Simulation summary

Formula & Space group & System & Method & Remark & Result \\
\hline
amorphous indium gallium zinc oxide with an atomic ratio of In:Ga:Zn = 1:1:2 & - & Zn atom (bonded to 4 O; 3.10 Å from the defect) at an O vacancy with one H 4.8 Å away (charge -1; as H on metal; the missing O was bonded to 1 In and 2 Zn; the metals nearest to the vacant site are In at 1.4 Å, Zn at 2.0 Å, Zn at 2.5 Å, Zn at 3.1 Å and Zn at 3.3 Å) & HSE06 on r2SCAN geometries & such values missed their lab check; a learned potential made the glass; metals trap two of the electrons, and in HSE06 such forms are almost never as stable as charge +1 & ⁶⁷Zn quadrupolar coupling constant C_Q -21.5 MHz \\
2H-molybdenum disulphide & - & oxygen-chlorine pair (O(S)–Cl(S)), 2H polytype, at the measured lattice, charge 0, Cs symmetry, local vibrational mode: the 3rd highest of 3 & DFT (PBEsol) & may lie within the host's longitudinal optical band & harmonic vibrational wavenumber 495 1/cm \\
zinc blende gallium arsenide & F-43m, No. 216 & platinum on the gallium site, charge +1, spin 1, about Cs symmetry, nucleus: As with 4 Ga at 2.45 to 2.46 Å, 6.2 Å from the atom with the most spin, mean of 2 alike, the higher in isotropic coupling's size of 2 such & HSE06 hybrid DFT & the ground state is unsure; sensitive to the k-mesh; the isotropic part lacks core polarization; in a test radical the isotropic part was over 25% off the all-electron value & isotropic hyperfine coupling to arsenic-75 22.3 MHz; ⁷⁵As anisotropic hyperfine constant b (A∥ = a + 2b) 4.77 MHz \\
clean Ru(0001) surface & - & C atom (bonded to 3 H and N; one of 4 alike) of intact adsorbed SiMe2(NMe2)2, coverage 0.99 per nm² & PBEsol ΔSCF on r2SCAN+rVV10 geometries & not checked against measurements & C 1s CLS (reference: C bonded to 3 H and N in gaseous BDMADMS, adsorbate-free surface WF added) -0.23 eV \\
w-aluminum nitride & - & hydrogen-hafnium pair (H(i)–Hf(Al)), charge 0, Cs symmetry, local vibrational mode: the 2nd highest of 3 & r2SCAN meta-GGA & - & harmonic vibrational wavenumber 1483 1/cm; wavenumber ν̃ in the harmonic approximation for ²H on the defect's H site 1073 1/cm \\
WF6 adsorption on the bare tetragonal-phase SrTiO3(001) slab, SrO termination & - & coverage 0.83 per nm², intact & rev-vdW-DF2//r2SCAN+rVV10 & not checked against measurements; the real surface's reconstruction is left out & binding energy to the surface (negative if bound) -4.06 eV \\
cubic HfN (hafnium nitride) & Fm-3m, No. 225 & free-standing [111] NW (diameter 0.61 nm), 20 atoms per repeat, as Hf10N10, in a competing spin state with moments of up to 0.18 μB that sum to 1.45 μB & PBEsol on rescaled r2SCAN geometries & partly reconstructed from the ideal cut & E − E_ref per 20-atom cell (ref. = spin state with local moments up to 0.17 μB and a summed moment of 0.8 μB) 0.017 eV \\
F_N in a stack of (010)-oriented m-HfO2 between (001)-oriented TiN electrodes with an O excess of 7.5 nm⁻² & - & in the electrode's outer plane at interface 1, at a site bonded to 5 Ti, 9.4×10¹³ per cm² & LAK & one site in one model; includes a wider rearrangement of the stack; only its sign was checked against measurements & electron barrier shift (positive for an increase in effective work function) 0.07 eV \\
a-Ga2O3 & - & O atom (bonded to 3 Ga; 2.20 Å from the defect) at an O vacancy holding two H (charge 0; as two H on metals; the missing O was bonded to 3 Ga; nearest metals Ga at 1.6 Å, Ga at 2.0 Å, Ga at 2.1 Å, Ga at 3.0 Å and Ga at 3.6 Å) & r2SCAN meta-GGA & such values missed their lab check; a learned potential made the glass & oxygen-17 quadrupolar coupling C_Q 6.08 MHz; asymmetry η_Q of the quadrupole coupling tensor 0.08 \\
hexagonal NbSi2 (niobium disilicide) & P6222, No. 180 & tungsten at an interstitial site & PBEsol on r2SCAN geometries & not checked against measurements & W defect formation energy (reference: elemental bulk W) 5.30 eV \\
S segregant at the N-terminated Mo(110)/WC-type TaN(0001) coincidence interface & - & substituting on the most open Mo site, one solute atom per 1.05 nm², matched at 15:14 surface cells, rotated by 0.4°, TaN strained by 1.4% and -0.7% & r2SCAN meta-GGA & not checked against measurements; an idealized interface, with no sites tried inside the TaN & E_seg vs. substitutional solute in bulk Mo (E_seg < 0: segregation favored) -0.65 eV \\
interstitial H in amorphous In-Si-Zn oxide (In:Si:Zn = 3:1:2) & - & charge -1, as a hydroxyl whose O is bonded to In at 2.16 Å, In at 2.23 Å, In at 2.63 Å, with the next O 2.57 Å from H & r2SCAN meta-GGA & a learned potential made the glass; this method's wavenumbers just missed their lab check & harmonic O-H stretching frequency 3684 1/cm; oxygen–hydrogen bond length 0.969 Å; QTAIM charge of H 0.55 e \\
zero-bias junction of w-Zn0.67Mg0.33O(0001) with Hf-terminated HfN(111) on both sides & - & 8 cation planes thick, ordered alloy with zigzag chains of the rarer cation, rock-salt HfN strained to fit the film, single domain & r2SCAN+rVV10 & not checked against measurements; an interface reacted & ε_zz at the film center (relative to bulk at the same in-plane lattice) -0.5 % \\
amorphous indium gallium zinc oxide with an atomic ratio of In:Ga:Zn = 3:2:1 & - & O atom (bonded to 1 In and 2 Ga; 2.90 Å from the defect) at interstitial H (charge -1; as H on metal; nearest metals In at 1.8 Å, Zn at 2.1 Å, Ga at 2.7 Å, Zn at 3.1 Å and Ga at 3.5 Å) & HSE06 on r2SCAN geometries & such values missed their lab check; a learned potential made the glass; usually not the lowest form at this charge & oxygen-17 quadrupolar coupling C_Q 5.10 MHz \\
m-zirconium dioxide & - & nitrogen-fluorine pair (N(O)–F(O)), charge -1, spin 1/2, on the O site with 4 Zr at a mean 2.21 Å and the O site with 3 Zr at a mean 2.09 Å, about C1 symmetry, nucleus: Zr with 7 O at 2.05 to 2.30 Å, 3.3 Å from the atom with the most spin & DD-PBE0 on HSE06 geometries & not checked against measurements & e²qQ/h (⁹¹Zr) -21.1 MHz \\
InGaZnO4 (amorphous) & - & reaction Zn-O + CH3OH → Zn-OCH3 + H-O of one molecule with one Zn-O bond, lowest found in a search over such bonds & r2SCAN+rVV10 & barely checked against measurements; a learned potential made the glass; probably about 0.2 eV too low, to judge by coupled cluster on molecules; the search is unsure in glasses with a metal; the molecule may have easier ways to react; a higher saddle may lie on the way & E(TS) − E(free molecule) − E(empty glass) 0.76 eV \\